DFT results

Task: estimate the r²SCAN result for LaPdHgGa2 (F222).
Answer: lattice constant a 6.307 Å, lattice constant b 6.342 Å, lattice constant c 10.48 Å, density 9.271 g/cm³, mean distance to the nearest neighbour 2.720 Å and mean distance from Hg to its 4 nearest neighbours 2.629 Å

Task: estimate the r²SCAN result for Y3ZrN4 (Cmmm).
Answer: lattice constant a 6.807 Å, lattice constant b 9.598 Å, lattice constant c 3.388 Å, density 6.211 g/cm³ and mean distance to the nearest neighbour 2.362 Å

Task: estimate the r2SCAN+rVV10 result for HfTe2 (P63mc) (-2% biaxial strain in the (0001) plane).
Answer: lattice constant a 3.892 Å, lattice constant c 13.90 Å, density 7.900 g/cm³, mean distance to the nearest neighbour 2.867 Å, shortest distance from Hf to its first shell of neighbours 2.865 Å and longest distance from Hf to its first shell of neighbours 2.870 Å

Q: What does r²SCAN give for TiNi2 (Cmcm) ([010] axis strained uniaxially by +2%)?
A: The lattice constant a is 7.695 Å, the lattice constant b is 4.548 Å, the lattice constant c is 4.177 Å, the density is 7.509 g/cm³, the mean distance to the nearest neighbour is 2.458 Å and the shortest distance from Ni to its first shell of neighbours is 2.458 Å.

Task: estimate the r²SCAN result for ordered Sc0.5Al0.5N (I4_1/amd) ((001) biaxial strain, ε = +1.5%).
Answer: lattice constant a 4.439 Å, lattice constant c 8.294 Å, density 4.063 g/cm³, mean distance to the nearest neighbour 2.018 Å, shortest distance from Al to its first shell of neighbours 1.963 Å and longest distance from Al to its first shell of neighbours 2.222 Å

Q: What does r²SCAN give for BeZn4S5 (I-4m2) ((001) biaxial strain, ε = -1.2%)?
A: The lattice constant a is 3.681 Å, the lattice constant c is 26.98 Å, the density is 3.914 g/cm³, the mean distance to the nearest neighbour is 2.267 Å, the shortest distance from Be to its first shell of neighbours is 2.162 Å and the longest distance from Be to its first shell of neighbours is 2.162 Å.

Q: What does r²SCAN give for Sr3Ag2Zn (P2/m)?
A: The lattice constant a is 5.491 Å, the lattice constant b is 3.878 Å, the lattice constant c is 8.745 Å, the density is 5.103 g/cm³, the mean distance to the nearest neighbour is 3.360 Å and the mean distance from Sr to its 8 nearest neighbours is 3.372 Å.

Q: What does HSE give for ordered In0.75Al0.25As (Pmm2)?
A: The lattice constant a is 4.239 Å, the lattice constant b is 8.487 Å, the lattice constant c is 5.992 Å, the density is 5.170 g/cm³, the mean distance to the nearest neighbour is 2.552 Å and the mean distance from As to its 4 nearest neighbours is 2.598 Å.

Q: What does r²SCAN give for ordered Hf0.5Ti0.5GeO4 (I-4)?
A: The lattice constant a is 4.776 Å, the lattice constant c is 10.41 Å, the density is 6.987 g/cm³, the mean distance to the nearest neighbour is 1.820 Å, the shortest distance from Hf to its first shell of neighbours is 2.091 Å and the longest distance from Hf to its first shell of neighbours is 2.268 Å.

Q: What does GGA-PBEsol give for ordered Sc0.25In0.25Ga0.5N (R-3m)?
A: The lattice constant a is 3.121 Å, the lattice constant c is 30.23 Å, the density is 6.941 g/cm³, the mean distance to the nearest neighbour is 2.175 Å, the shortest distance from Sc to its first shell of neighbours is 2.204 Å and the longest distance from Sc to its first shell of neighbours is 2.204 Å.

Q: What does r2SCAN+D3(BJ) give for WSTe (R3m) ((0001) biaxial strain, ε = +2%)?
A: The lattice constant a is 3.412 Å, the lattice constant c is 39.65 Å, the density is 8.562 g/cm³, the mean distance to the nearest neighbour is 2.535 Å, the shortest distance from Te to its first shell of neighbours is 2.713 Å and the longest distance from Te to its first shell of neighbours is 2.714 Å.

Task: estimate the r²SCAN result for Al3PAs2 (I-4m2) (at 1 GPa).
Answer: lattice constant a 3.951 Å, lattice constant c 16.74 Å, density 3.327 g/cm³, mean distance to the nearest neighbour 2.409 Å, shortest distance from P to its first shell of neighbours 2.382 Å and longest distance from P to its first shell of neighbours 2.382 Å

Q: What does r²SCAN give for Sn7Ge4Si (P3m1)?
A: The lattice constant a is 4.373 Å, the lattice constant c is 21.52 Å, the density is 5.356 g/cm³ and the mean distance to the nearest neighbour is 2.660 Å.

Q: What does r²SCAN give for MgSiN2 (I-42d) (at 15 GPa)?
A: The lattice constant a is 4.532 Å, the lattice constant c is 7.658 Å, the density is 3.395 g/cm³, the mean distance to the nearest neighbour is 1.799 Å and the mean distance from the Mg site to its 4 nearest neighbours is 2.037 Å.
Experimentally, MgSiN2 (Pna21) at ambient pressure has a density of 3140 kg/m³ (ceramic, 300 K).

Task: estimate the r²SCAN result for γ-TiCu (P4/nmm) (-3% biaxial strain in the (110) plane).
Answer: lattice constant a 3.086 Å, lattice constant c 5.686 Å, density 6.840 g/cm³, mean distance to the nearest neighbour 2.505 Å, shortest distance from Cu to its first shell of neighbours 2.470 Å and longest distance from Cu to its first shell of neighbours 2.642 Å
When unstrained TiCu (amorphous) is measured, the density is 6.25 g/cm³. When unstrained TiCu (γ, B11, P4/nmm) is measured, a = 3.12, c = 5.9 Å.

Q: What does r2SCAN+D3(BJ) give for As5P3 (P3m1) (+3% uniaxial strain along [11-20])?
A: The lattice constant a is 6.962 Å, the lattice constant c is 4.401 Å, the density is 4.128 g/cm³, the mean distance to the nearest neighbour is 2.381 Å, the shortest distance from As to its first shell of neighbours is 2.360 Å and the longest distance from As to its first shell of neighbours is 2.490 Å.